Calculated properties

Task: estimate the TM result for a substitutional Cd impurity at the Mn site in Mn2CrSi (Fm-3m) (on 1 of 16 sublattice sites) (remark: doubtful: it includes the strain energy of another functional's geometry).
Answer: substitution energy E_sub 3.77 eV

Task: estimate the DFT (LDA) result for a sheet of SnPtO4 (C2/m) (1 layer).
Answer: E_vac − E_CBM 5.70 eV

Q: What does AM05 give for La substituting for Nb in InNbO4 (P2/c) (1 in 4) (remark: doubtful: it includes the strain energy of another functional's geometry)?
A: The substitution energy E_sub is 4.17 eV.

Q: What does r2SCAN+rVV10 give for a substitutional Ni impurity at the Co site in CoSi4 (I4/mmm) (on 1 of 5 sublattice sites)?
A: The mean density of states in a window of roughly ±0.4 eV centred on EF is 0.272 states/eV per atom.

Q: What does optB88-vdW give for a neutral Cu-on-Sc antisite defect in CuNi4Sc (F-43m) (24-atom supercell, referenced to the pure elements) (remark: doubtful: it includes the strain energy of another functional's geometry)?
A: The formation enthalpy is 3.05 eV.

Task: estimate the DFT-r2SCAN result for L12 Ni3Ge (Pm-3m).
Answer: average volume per atom 11.0 A^3/atom

Q: What does r2SCAN+rVV10 give for a (11-20) slab of CuMgNaF6 (P312) (slab thickness = 10.3 Å) (remark: doubtful: the run may have ended in a false, metastable or unconverged electronic or spin state)?
A: The surface energy γ is 0.95 J m⁻².

Q: What does BLYP+D3 give for ordered Na0.25Li0.75N3 (C2/m)?
A: The electron effective mass is 1.27 m_0.

Task: estimate the r2SCAN+rVV10 result for the (10-10) surface of La3IrNi2Sn3 (P-62m) (19.2 Å film).
Answer: surface energy γ 1.34 J m⁻²

Q: What does DFT-HSE06 give for the neutral Pd self-interstitial in Sn4PdPt (P4/mmm) (simulation box of 24 atoms)?
A: The mean density of states in a window of roughly ±0.4 eV centred on EF is 0.335 states/eV per atom.

Q: What does DFT (LDA) give for the (100) surface of SrPdNiSb2 (P4/nmm) (4.5 Å film)?
A: The mean density of states in a window of roughly ±0.2 eV centred on EF is 0.708 states/eV per atom.

Task: estimate the DFT-HSE06 result for antiperovskite TlTi3C.
Answer: mean density of states in a window of roughly ±0.4 eV centred on EF 0.528 states/eV per atom, polycrystalline shear modulus in the Voigt-Reuss-Hill approximation 92.42 GPa, E_Hill 233.9 GPa, C11 317.2 GPa, C12 90.83 GPa and C44 80.68 GPa

Task: estimate the LDA (VWN) result for ordered Mg0.5Zn0.5Ag (P4/mmm).
Answer: mean density of states in a window of roughly ±0.4 eV centred on EF 0.254 states/eV per atom

Task: estimate the DFT-PBEsol result for a substitutional Nb impurity at the Hf site in SnZrHf (P31m) (on 1 of 9 sublattice sites).
Answer: mean density of states in a window of roughly ±0.4 eV centred on EF 0.570 states/eV per atom

Q: What does DFT (LDA) give for a (10-10) slab of Ga2Ni3Mn (P-3m1) (slab thickness = 10.5 Å)?
A: The mean density of states in a window of roughly ±0.2 eV centred on EF is 0.643 states/eV per atom, the spin polarization around the Fermi energy is -21.90 % and the largest on-site spin moment is 3.298 μB.

Q: What does BEEF-vdW give for the (100) surface of Pd2Cu2InSn (I4mm) (3.8 Å film)?
A: The mean density of states in a window of roughly ±0.2 eV centred on EF is 0.419 states/eV per atom.

Q: What does DFT-PBEsol give for a neutral La-on-Mg antisite defect (14-fold site) in AgLa4Mg3 (P4/mmm) (32-atom supercell, referenced to the pure elements) (remark: doubtful)?
A: The formation enthalpy is 0.55 eV.

Task: estimate the HSE12 result for CuAg8 (P-31m) (remark: doubtful).
Answer: mean density of states in a window of roughly ±0.4 eV centred on EF 0.258 states/eV per atom

Task: estimate the MACE-MPA-0 (machine-learned potential) result for a substitutional Te impurity at the Sb site in SnCsSb (P63mc) (on 1 of 8 sublattice sites).
Answer: substitution energy E_sub -0.50 eV

Q: What does DFT-r2SCAN give for a (100) slab of NiY5Se4 (I4/m) (slab thickness = 8.9 Å) (remark: doubtful: the average over energy may be far from the value at the Fermi level itself, and can even change the other way)?
A: The mean density of states in a window of roughly ±0.2 eV centred on EF is 0.661 states/eV per atom.

Task: estimate the DFT-PBEsol result for BaAu2Si (I41/amd).
Answer: C44 7.21 GPa, Poisson's ratio (Voigt–Reuss–Hill average) 0.383, longitudinal sound speed in the polycrystalline material 3.300 km/s, aggregate shear-wave velocity VS 1.438 km/s and Debye temperature ΘD from the average sound velocity 158.9 K

Task: estimate the vdW-DF-cx result for CuCl4 (C2/m).
Answer: calculated bandgap energy 0.00 eV

Task: estimate the r2SCAN+D3(BJ)+SOC result for a (11-20) slab of GaZnAg2Ca4 (R-3m) (slab thickness = 12.8 Å) (remark: doubtful: it includes the strain energy of another functional's geometry).
Answer: surface energy γ 0.89 J m⁻²

Task: estimate the DFT-HSE06 result for a neutral In vacancy (10-fold site) in PtIn5 (I4/mcm) (24-atom cell, Pt-rich) (remark: doubtful: it includes the strain energy of another functional's geometry).
Answer: formation enthalpy 0.16 eV

Q: What does DFT (LDA) give for Ag substituting for Hg (site 1 of 3) in Cd5Hg3Se4Te4 (Pm) (1 in 6)?
A: The calculated E_gap (HOMO-LUMO) is 0.000 eV.

Q: What does r2SCAN-L give for Sc substituting for V in wolframite-type InVO4 (P2/c) (1 in 4) (remark: doubtful: it includes the strain energy of another functional's geometry)?
A: The substitution energy E_sub is 1.69 eV.

Task: estimate the r2SCAN+SOC result for a (001) slab of Ru2O5 (C2/m) (slab thickness = 9.7 Å).
Answer: WF 6.51 eV

Q: What does SCAN+rVV10 give for Pb substituting for Tl (site 1 of 2) in RbTl2InBr4 (P2/m) (1 in 8) (remark: doubtful: it includes the strain energy of another functional's geometry)?
A: The substitution energy E_sub is 1.54 eV.

Task: estimate the MS0 result for Br substituting for Se in Hf4SnC2Se (P-6m2) (1 in 4).
Answer: mean density of states in a window of roughly ±0.4 eV centred on EF 0.291 states/eV per atom

Task: estimate the r2SCAN+D3(BJ) result for the (10-10) surface of MgTiN2 (R-3m) (3.5 Å film).
Answer: surface energy γ 2.78 J m⁻²

Task: estimate the DFT-PBEsol result for the (0001) surface of MnAu3 (P63/mmc) (9.4 Å film) (remark: not the ground state).
Answer: average nearest-neighbor distance 2.800 Å, slab thickness between the outermost nuclei 7.110 Å and smallest interatomic separation 2.777 Å

Q: What does MS1 give for a neutral Au-on-Ni antisite defect in AuNi4S8 (F-43m) (simulation box of 26 atoms)?
A: The mean density of states in a window of roughly ±0.4 eV centred on EF is 0.510 states/eV per atom.